HISS predicts that NbBC in P-6m2 has a calculated E_g of 0.00 eV.
OFR2 gives the (101) surface plane of TiRh5Ga4 in P4/mmm (11.5 Å slab) (remark: doubtful: it includes the strain energy of another functional's geometry) an E_surf of 2.17 J m-2.
PBEsol gives the (10-10) surface plane of TaMoSi in P-62m (6.0 Å slab) a WF of 4.62 eV.
HSE03 predicts that the neutral Ge_i defect in ScRu2Ge2 in I4/mmm (25-atom simulation cell) has an average DOS within approximately ±0.4 eV of the Fermi level of 0.350 states/eV per atom.
Experiment gives undoped SiO2 (phase not stated) a band gap of 9.0 eV (300 K). HSE06 predicts that N substituting for O (site 1 of 3) in SiO2 in I41/amd (6.25% N) has a calculated largest E_g near the Fermi energy of 3.495 eV, a calculated ε(lowest unoccupied) − ε(highest occupied) of 2.757 eV, a total magnetic moment per cell of 1 Bohr magnetons and a largest local magnetic moment (spin contribution) of 0.613 Bohr magnetons.
rVV10 predicts that a sheet of MnSnS4 in P2/m (1-layer slab) has a formation energy from the elements of -0.47 eV/atom.
HSE06 gives the (100) surface plane of MgS in P4_2/mnm (10.2 Å slab) a VBM depth below vacuum of 7.36 eV.
r2SCAN gives a neutral Na vacancy (site 1 of 2) in Na2ZnO2 in P21/c (40-atom cell) a mean outward relaxation of the nearest neighbours around the defect of 0.149 Å and a maximum displacement of a host atom from its unrelaxed position of 0.365 Å.
LDA gives the (110) surface plane of Hf3RuPd2 in P4/mmm (6.8 Å slab) an average DOS within approximately ±0.2 eV of the Fermi level of 0.822 states/eV per atom.
r2SCAN+SOC gives the (001) surface plane of Ti2Ge in I4/mmm (7.1 Å slab) a WF of 3.51 eV.
HSEsol predicts that the (010) surface plane of Sc2Te3 in C2/m (18.2 Å slab) has an electron affinity (EA) of 4.35 eV.
r2SCAN predicts that the neutral V_Ga defect in InGaAl2N4 in I-4 (32-atom simulation cell) (remark: doubtful: the cell, or its vacuum, may be too small for this result) has a mean outward relaxation of the nearest neighbours around the defect of 0.382 Å and a maximum displacement of a host atom from its unrelaxed position of 0.385 Å.
TM predicts that the Ta_Sc defect (site 1 of 2) in cubic Sc2O3 in Ia-3 (1/16 substitution) (remark: doubtful) has a total magnetic moment per cell of 1.918 Bohr magnetons.
PBEsol gives the Na_La defect in La2BiO2 in I4/mmm (1/10 substitution) a ΔE_sub of 3.95 eV.
PBEsol gives the (100) surface of Mg2Cd3S3Se2 in Imm2 (8.3 Å film) a VBM depth below vacuum of 5.93 eV.
LDA gives the (001) surface plane of BaCdS2 in Pnma (20.7 Å slab) an E_surf of 0.70 J m-2.